{"formula": "Si3N4", "case": "recoiling Si atom, β-Si3N4 structure, bonded to 4 N, 182-atom cell at 0 K, kicked along [-0.11 -0.13 0.24 1], 23° from pointing at a bonded neighbour, on a line that passes 0.7 Å from the N atom 1.6 Å ahead, one trajectory after a recoil of 56.3 eV", "xc": "HSE06 on r2SCAN geometries", "remark": "not checked against measurements", "E_stored (relaxed defect configuration) [eV]": 10.37}
{"formula": "Al2O3", "case": "oxygen recoil atom, corundum-type, 4-fold Al coordination, 190-atom cell, T = 0 K, single 32.6 eV recoil event along [1 -0.64 -0.36 -0.5], 54° from the vector to a bonded neighbor, aimed to pass 0.7 Å from the O atom 2.6 Å ahead", "xc": "HSE06 on r2SCAN geometries", "remark": "not checked against measurements", "E_stored (relaxed defect configuration) [eV]": 11.23}
{"formula": "HfO2", "case": "recoiling O atom, monoclinic baddeleyite structure, axes a < b < c, β = 99°, bonded to 3 Hf, 192-atom cell at 0 K, kicked along [0.79 -1 0.68], 33° from pointing at a bonded neighbour, on a line that passes 1.0 Å from the O atom 2.6 Å ahead", "xc": "r2SCAN molecular dynamics", "remark": "not checked against measurements", "total formation energy of the relaxed defects left by a recoil of 29.7 eV [eV]": 5.11}
{"formula": "C", "sg": "Fd-3m", "case": "recoiling C atom, bonded to 4 C, 184-atom cell at 0 K, kicked about 3° off [-1-1-1], 69° from pointing at a bonded neighbour, on a line that passes 0.2 Å from the C atom 4.6 Å ahead, one trajectory after a recoil of 32.6 eV", "xc": "PBEsol on r2SCAN geometries", "remark": "not checked against measurements; run without spin, though a magnetic state lies lower", "E_stored (relaxed defect configuration) [eV]": 17.49}